Computed values

pseudocubic Si<sub>3</sub>P<sub>4</sub> (P-43m), O<sub>P</sub> center | HSE06 | charge-state transition level (+/0) referenced to the VBM 0.63 eV | charge-state transition level (+/0) under the CBM 0.39 eV | charge-state transition level (0/-) referenced to the VBM 0.92 eV | charge-state transition level (0/-) under the CBM 0.09 eV
(001)-oriented CuPtPSe<sub>2</sub> surface (Cmc2<sub>1</sub>), top layer 2 Se, then Pt | r²SCAN | work function φ 5.7 eV
Si<sub>0.933</sub>Tc<sub>0.067</sub>C (F-43m), random solid solution | r²SCAN | mean magnitude of m<sub>s</sub>(Tc) inside atomic spheres 0.62 μB
(021)-oriented C<sub>14</sub>H<sub>18</sub>O<sub>12</sub>S<sub>2</sub>Zn surface (P-1), top layer H (out of C<sub>2</sub>HO<sub>3</sub>), then H (out of 3 H), O, 3 H, 2 H (out of 3 H), C<sub>2</sub>O<sub>3</sub> (out of C<sub>2</sub>HO<sub>3</sub>) and C<sub>2</sub>HO, from the bulk band edges | r2SCAN+rVV10 | EA 3.2 eV
MgAl2O4 spinel (Fd-3m), Mg vacancy | r2SCAN with HSE06 band edges | unpaired-electron count n<sub>unp</sub> at a net charge of -1 1 | unpaired-electron count n<sub>unp</sub> at a net charge of -2 0.00
barium aluminum niobate (Fm-3m), Ti<sub>Nb</sub> center | r2SCAN with HSE06 band edges | unpaired-electron count n<sub>unp</sub> at a net charge of +1 0.00 | unpaired-electron count n<sub>unp</sub> at a net charge of 0 1 | unpaired-electron count n<sub>unp</sub> at a net charge of -1 0.00
gallium(III) nitride, vacancy-mediated silicon diffusion on the gallium sublattice, doubly negative | HSE06 (remark: this method missed its lab check) | energy barrier for diffusion within the (0 0 1) plane 3.59 eV
Bi<sub>2</sub>O<sub>2</sub>(TeO<sub>3</sub>) (Aem2), F<sub>O</sub> center, 4c site at fractional coordinates (0.21, 0.25, 0.35), growth optimized for forming this defect | r2SCAN+rVV10 with HSE06 band edges | formation energy (E<sub>F</sub> = E<sub>g</sub>/2) -0.37 eV
Ca2Ga2O5 (Ima2) | r²SCAN | cell volume per atom 12 Å^3/atom
GaAlF6 (R-3), Ga vacancy | r2SCAN with HSE06 band edges | unpaired-electron count n<sub>unp</sub> at a net charge of +2 1 | unpaired-electron count n<sub>unp</sub> at a net charge of -2 1 | unpaired-electron count n<sub>unp</sub> at a net charge of -3 0.00
IGZO (P2/m), Al<sub>Ga</sub>-V<sub>Ga</sub> pair, ordered alloy structure | PBE0 (remark: the host may rearrange around Al_Ga–v_Ga(0); Al_Ga–v_Ga can rearrange into a lower defect; the host may rearrange around v_Ga(0); v_Ga can rearrange into a lower defect) | complex binding energy for (Al<sub>Ga</sub>–V<sub>Ga</sub>)<sup>0</sup> from Al<sub>Ga</sub><sup>0</sup> + V<sub>Ga</sub><sup>0</sup> (isolated defects minus complex) 0.04 eV
(20-1)-oriented Sr<sub>2</sub>Co(BO<sub>3</sub>)<sub>2</sub> surface (C2/m), top layer O, then B | r2SCAN+U | occupied surface-state energy referenced to the valence band top 0.74 eV | average surface stress (f<sub>xx</sub> + f<sub>yy</sub>)/2 (positive in tension) -0.5 N/m
(311)-oriented half-Heusler ScAuSn surface (F-43m), top layer half a plane of Au, then Sn | r²SCAN | work function φ 4.3 eV
Rb<sub>2</sub>Ni(H<sub>2</sub>P<sub>2</sub>O<sub>7</sub>)<sub>2</sub>·2H<sub>2</sub>O (P-1) | r2SCAN+U | heat of formation -1.9 eV per atom
Ag<sub>3</sub>Sn<sub>2</sub>Ge<sub>3</sub>P<sub>6</sub> (I-43m), V<sub>Ag</sub> center | r2SCAN with HSE06 band edges | charge-state transition level (0/-) referenced to the VBM 0.02 eV | charge-state transition level (0/-) under the CBM 0.48 eV
(112)-oriented ordered AlAs<sub>0.5</sub>P<sub>0.5</sub> surface (P-4m2), top layer Al<sub>2</sub>AsP, then Al<sub>2</sub>AsP, from the bulk band edges | HSE06 | ionization energy 6.0 eV
Tm6UO12 (R-3), N on O's site, site 18f at 0.03 0.2 0.89 | HSE06 (remark: further charges may be stable; 4f levels left out) | charge-state transition level (3+/2+) referenced to the VBM 1.11 eV | charge-state transition level (3+/2+) under the CBM 2.61 eV | charge-state transition level (2+/-) referenced to the VBM 1.50 eV | charge-state transition level (2+/-) under the CBM 2.21 eV
ScAlTeO<sub>6</sub> (P-31c), Al<sub>Sc</sub> center | r2SCAN with HSE06 band edges (remark: further charges may be stable) | unpaired-electron count n<sub>unp</sub> at a net charge of +1 1 | unpaired-electron count n<sub>unp</sub> at a net charge of 0 0.00
zincblende boron arsenide, tungsten hopping between interstitial positions, net charge 0 | RPA+ on r2SCAN's orbitals (remark: In r2SCAN the search met a form with two or more host atoms on other elements' sites, 2.8 eV under the path's top; this method missed its lab check) | E<sub>m</sub> (3D) 3.33 eV
(11-2)-oriented Ag<sub>2</sub>CdSnSe<sub>3</sub>S surface (Cm), top layer Ag, then S, from the bulk band edges | r2SCAN+rVV10 | EA 5.4 eV
NaSbBr<sub>4</sub> (C2/c) | r2SCAN+rVV10 | cell volume per atom 32 Å^3/atom
(11-1)-oriented bismuth oxyselenide surface (C2/c), top layer Se, then BiO | r2SCAN+rVV10 | average surface stress (f<sub>xx</sub> + f<sub>yy</sub>)/2 (positive in tension) -0.2 N/m
NdEr<sub>3</sub>S<sub>6</sub> (P2<sub>1</sub>/m), Zr<sub>Er</sub> center, 2e (0.68, 0.25, 0.0) | r2SCAN with HSE06 band edges (remark: further charges may be stable; 4f levels left out) | charge-state transition level (+/0) referenced to the VBM 1.76 eV | charge-state transition level (+/0) under the CBM 0.04 eV
c-indium sesquioxide, vanadium on the indium site, Wyckoff position 24d at (0.28, 0, 0.25) | r2SCAN with HSE06 band edges (remark: further charges may be stable) | ZPL for capture of a valence-band hole (initial charge state +1) 1.66 eV | lattice reorganization energy λ (h⁺ capture, initial q = +1) 0.65 eV | average phonon energy ⟨ħω⟩ for hole trapping at a defect of charge +1 66 meV | lower limit of the Huang-Rhys parameter for hole capture at q = +1 9.9 | classical activation barrier to radiationless hole capture at a centre of charge +1 0.39 eV | photoluminescence peak energy for radiative recombination of a valence-band hole with the defect in charge state +1 1.01 eV